First-principles data

Q: What does r²SCAN give for B on Mg's site next to Na on Mg's site in MgO [Fm-3m] (in its lowest form at each charge) (remark: the supercell may bias an open shell's anisotropy; not checked against measurements)?
A: The lowest principal value of the elastic dipole (positive if it expands the crystal) (charge +1, Fermi level at the valence band top) is 3.9 eV, the middle principal value of the elastic dipole (positive if it expands the crystal) (charge +1, Fermi level at the valence band top) is 8.3 eV and the highest principal value of the elastic dipole (positive if it expands the crystal) (charge +1, Fermi level at the valence band top) is 12.8 eV.

Task: estimate the rev-vdW-DF2 result for an ordered monolayer of the thiol C12H23F3S (R-SH → RS* + ½ H2, R = 12,12,12-trifluorododecyl) on adsorbate-free NiAl(110) (Γ = 3.46 molecules nm⁻², 2/cell) (remark: this kind of calculation missed its lab check; such tilts were far too large).
Answer: mean tilt of the tails from the surface normal 51.5 degrees

Q: What does r²SCAN give for W substituting for Si at the tetragonal MoSi$_2$(110)/Ti-terminated TiN(111) coincidence interface (most compressed Si site, solute density 1/0.71 nm⁻², coincidence cell 4:9, twist 0.1°, ε(TiN) = 0.9%, 0.6%) (remark: not checked against measurements; an idealized interface, with no sites tried inside the TiN)?
A: The segregation energy from a substitutional site in bulk MoSi2 (negative if bound) is -0.71 eV.

Q: What does r2SCAN on HSE06 geometries give for a Pd$_{Zr}$ center in monoclinic O$_2$Zr (charge -3, spin 1/2, about C1 symmetry, nucleus: Zr with 7 O at 2.06 to 2.32 Å, 2.93 Å from the atom with the most spin) (remark: hardly checked against measurements for such a metal; the isotropic part lacks core polarization; in a test radical the isotropic part was over 25% off the all-electron value)?
A: The axial ⁹¹Zr hyperfine coupling b (A∥ = a + 2b) is -0.30 MHz.

Task: estimate the RPBE//rev-vdW-DF2 result for SiHBr$_2$/W(110) (remark: the same calculation in rev-vdW-DF2 missed its lab check; some starts fell apart, so it may be short-lived).
Answer: formation energy (against HBr(g), SiH4(g) and H2(g)) -2.99 eV

Task: estimate the GGA-PBEsol result for the band of the bend of OH bonded to Si (mixed with the Si-O stretch of OH bonded to Si; motion of the slab's own bonds; the lower in wavenumber of 2 such; one mode per cell) at the reacting site after the step O-SiMe3* + Sn(NMe2)4 → O-Sn(NMe2)3* + SiMe3(NMe2) (earlier: SiMe3(NMe2) binds at O-H and loses NMe2 as HNMe2) on OH-terminated α-cristobalite SiO$_2$(101) with 4.9 single Si-OH groups per nm² (1.6 nm² supercell) (remark: such values missed their lab check in r2SCAN+rVV10; the product may have lower forms).
Answer: harmonic wavenumber 984 cm-1

Task: estimate the rev-vdW-DF2//r2SCAN+rVV10 result for hexafluorobutadiene adsorbed on hydroxylated bixbyite In2O3(111), with 3.4 bridging OH per nm² (molecularly adsorbed at 0.56 per nm²) (remark: not checked against measurements; electrons probably enter the slab's conduction band, so it's sensitive to the cell and method; a lower structure may have been missed; a bond of the surface opens).
Answer: adsorption energy (negative if bound) -2.23 eV

Task: estimate the rev-vdW-DF2 result for Si-terminated ZrSi$_2$(021) with subsurface interstitial H (axes c < a < b, the most weakly bound atom of an adsorbed layer of 9.8 H atoms/nm² (6 per cell), with the others left on the surface, most stable site 2.58 to 5.16 Å deep).
Answer: height of H above the clean surface's top atoms -5.03 Å, distance from H to the nearest Si 1.64 Å, distance from H to the nearest Zr 2.03 Å, distance from H to the nearest other H of the layer 6.42 Å and Bader charge of H -0.63 e